r²SCAN+rVV10 gives the reaction O-H* + Hf(NMe2)4 → O-Hf(NMe2)3* + HNMe2 (Hf(NMe2)4 = tetrakis(dimethylamido)hafnium) at a full inhibitor layer of benzotriazole (bound by benzotriazole + OH* → C6H4N3* + H2O; 4.2 per nm²) on amorphous HfO₂ with 6.7 OH/nm² (in-plane cell area 1.19 nm²) (remark: not checked against measurements; a higher saddle may lie on the way; a surface atom is drawn up, over an unknown barrier; an unconfirmed saddle; one patch of a glass that a learned potential made) an apparent activation energy relative to the separated reactants of 2.52 eV, a surface reaction barrier starting from the adsorbed state of 3.38 eV and a TS energy on the inhibited surface relative to that on the uninhibited surface, each at its best site of 4.58 eV.
optB88-vdW//r²SCAN+rVV10 gives the reaction [C6H5N]H* + Ru(EtCp)2 → [C6H5N]Ru(EtCp)* + EtCpH (Ru(EtCp)2 = bis(ethylcyclopentadienyl)ruthenium) at a full inhibitor layer of aniline (bound by aniline + OH* → C6H6N* + H2O; 3.8 per nm²), less one molecule per cell, on disordered RuO₂ layer on Ru(0001), with 3.8 OH per nm² (a model of ruthenium's native oxide) (in-plane cell area 1.57 nm²) (remark: not checked against measurements; its electronic state is in doubt; one patch of a glass that a learned potential made) an apparent activation energy relative to the separated reactants of 1.78 eV, a surface reaction barrier starting from the adsorbed state of 3.33 eV, a reaction energy from the separated reactants to the adsorbed products of 0.64 eV and a reaction energy from the separated reactants to the separated products of 0.64 eV.
ωB97M-V//r²SCAN+rVV10 gives the reaction Mo(CO)6 → MoC6O6(NH2)* (in which the surface's Si-N bond parts, with what it took from the surface in brackets) at a full inhibitor layer of octylphosphonic acid (bound by OctPO3H2 + NH2* → PC8H18O3* + NH3; 4.3 per nm²), less one molecule per cell, on amorphous Si3N4 with 4.3 NH2 and 4.3 NH per nm² (1.16 nm² cell) (remark: not checked against measurements; from a constrained structure, not a true saddle; its edge-sharing tetrahedra may be unusually reactive; one patch of a glass that a learned potential made; the reference layer relaxed to a lower form; the slab has a lower form) an apparent activation energy relative to the separated reactants of 4.02 eV, a surface reaction barrier starting from the adsorbed state of 4.56 eV and a TS energy on the inhibited surface relative to that on the uninhibited surface, each at its best site of 2.85 eV.
rev-vdW-DF2//r²SCAN+rVV10 predicts that the reaction Ru(acac)3 → C15H20O6Ru* + H* (by C-H scission; Ru(acac)3 = tris(acetylacetonato)ruthenium) at a full inhibitor layer of bis(dimethylamino)dimethylsilane (bound by SiMe2(NMe2)2 → SiC6H17N2* + ½ H2; 1.9 per nm²) on clean Ru(0001) (in-plane cell area 1.57 nm²) (remark: not checked against measurements) has an apparent activation energy relative to the separated reactants of -0.04 eV, a surface reaction barrier starting from the adsorbed state of 0.90 eV, a TS energy on the inhibited surface relative to that on the uninhibited surface, each at its best site of 2.85 eV and a reaction energy from the separated reactants to the adsorbed products of -0.80 eV.
r²SCAN+rVV10 gives the reaction [C6H5O]* + MoCl5 → Cl* + [C6H5O]MoCl4* at a full inhibitor layer of phenol (bound by phenol → C6H5O* + ½ H2; 2.7 per nm²) on clean W(110) (in-plane cell area 1.48 nm²) (remark: not checked against measurements) an apparent activation energy relative to the separated reactants of -2.22 eV and a reaction energy from the separated reactants to the adsorbed products of -3.68 eV.
HSE06-D3(BJ)//r²SCAN+rVV10 gives the reaction O-H* + HfCl4 → O-HfCl3* + HCl at a full inhibitor layer of (dimethylamino)trimethylsilane (bound by SiMe3(NMe2) + H* → SiC3H9* + C2H7N; 2.3 per nm²) on rutile SnO₂(110) bearing 4.7 on-top (terminal) OH and 4.7 bridging OH per square nanometre (in-plane cell area 1.29 nm²) (remark: not checked against measurements; from a constrained structure, not a true saddle; sensitive to the slab's thickness) an apparent activation energy relative to the separated reactants of 1.19 eV, a surface reaction barrier starting from the adsorbed state of 1.61 eV and a TS energy on the inhibited surface relative to that on the uninhibited surface, each at its best site of 2.46 eV.
rev-vdW-DF2//r²SCAN+rVV10 predicts that the reaction [C5H14NSi]* + Ta(NtBu)(NMe2)3 → NMe2* + [C5H14NSi]Ta(NtBu)(NMe2)2* (Ta(NtBu)(NMe2)3 = (tert-butylimido)tris(dimethylamido)tantalum) at a full inhibitor layer of (dimethylamino)trimethylsilane (bound by SiMe3(NMe2) → SiC5H14N* + ½ H2; 2.0 per nm²) on bare Mo(110) (1.54 nm² cell) (remark: not checked against measurements; an unconfirmed saddle) has an apparent activation energy relative to the separated reactants of 1.71 eV and a surface reaction barrier starting from the adsorbed state of 2.23 eV.
HSE06-D3(BJ)//r²SCAN+rVV10 predicts that the reaction [C8H17O3P]H* + HfCl4 → [C8H17O3P]HfCl3* + HCl at a full inhibitor layer of octylphosphonic acid (bound by OctPO3H2 + OH* → PC8H18O3* + H2O; 4.1 per nm²) on amorphous SiO2 with 4.1 OH per nm² (1.45 nm² cell) (remark: not checked against measurements; a higher saddle may lie on the way; from a constrained structure, not a true saddle; one patch of a glass that a learned potential made; the slab has a lower form; the top may be a constrained point on the way into the layer) has an apparent activation energy relative to the separated reactants of -0.03 eV.
optB88-vdW//r²SCAN+rVV10 predicts that the reaction Ru(tmm)(CO)3 → Ru(tmm)(CO)2* + CO* (Ru(tmm)(CO)3 = tricarbonyl(trimethylenemethane)ruthenium) at a full inhibitor layer of HCOOH (bound by HCOOH → CHO2* + ½ H2; 6.7 per nm²) on bare Cu(111) (1.48 nm² cell) (remark: not checked against measurements; a lower path may exist; from a constrained structure, not a true saddle; the inhibitors move aside, over an unknown barrier) has an apparent activation energy relative to the separated reactants of 1.23 eV, a surface reaction barrier starting from the adsorbed state of 1.85 eV and a TS energy on the inhibited surface relative to that on the uninhibited surface, each at its best site of 1.27 eV.
r²SCAN+rVV10 predicts that the reaction O-H* + MoO2(acac)2 → O-MoO2(acac)* + Hacac (MoO2(acac)2 = bis(acetylacetonato)dioxomolybdenum) on TiN(111) capped by 1 ML O in the next-layer N positions, with one in three O bearing H (in-plane cell area 1.62 nm²) (remark: this method missed its lab check on barriers; a structure isn't fully relaxed; other bonds change too; the path was followed in a higher electronic state) has an apparent activation energy relative to the separated reactants of -0.08 eV.
HSE06-D3(BJ)//r²SCAN+rVV10 gives the reaction Ru(tmm)(CO)3 → Ru(tmm)(CO)2* + CO (Ru(tmm)(CO)3 = tricarbonyl(trimethylenemethane)ruthenium) at a full inhibitor layer of 3-hexyne (bound by hexyne + H* → C6H11*; 2.8 per nm²) on wz-CoO(0001) with 5.7 bridging OH nm⁻², as a model of the native oxide on cobalt (in-plane cell area 1.40 nm²) (remark: not checked against measurements; from a constrained structure, not a true saddle) an apparent activation energy relative to the separated reactants of 4.16 eV, a surface reaction barrier starting from the adsorbed state of 4.53 eV and a TS energy on the inhibited surface relative to that on the uninhibited surface, each at its best site of 2.98 eV.
r²SCAN+rVV10 gives the reaction O-H* + Ru(tmm)(CO)3 → O-Ru(CO)3(tmm·H)* (Ru(tmm)(CO)3 = tricarbonyl(trimethylenemethane)ruthenium) at a full inhibitor layer of pyridine (bound by pyridine → C5H4N* + H*; 2.0 per nm²) on amorphous MoO₃ slab with a surface OH density of 4.1 per nm², modeling the native oxide on molybdenum (in-plane cell area 1.46 nm²) (remark: not checked against measurements; a structure isn't fully relaxed; from a constrained structure, not a true saddle; one patch of a glass that a learned potential made) an apparent activation energy relative to the separated reactants of 0.16 eV, a surface reaction barrier starting from the adsorbed state of 1.05 eV and a TS energy on the inhibited surface relative to that on the uninhibited surface, each at its best site of 0.11 eV.
rev-vdW-DF2//r²SCAN+rVV10 gives the reaction O-H* + MoO2Cl2 → O-MoOCl2(OH)* on Si0.5Ge0.5(100), with OH on each dimer's Si and H on its Ge, on alternate sides of the row (1.22 nm² cell) (remark: r2SCAN+rVV10 missed its lab check on barriers; one random arrangement of the alloy) an apparent activation energy relative to the separated reactants of 0.10 eV.